## L12 ScIr3 in Pm-3m
DFT (PBEsol) results
remark: without LO-TO splitting
top zone-centre optical mode: 264 cm^-1

## WMoBa2O8 in I-4, #82
HSE06@PBE results
calculated E_g (direct): 6.001 eV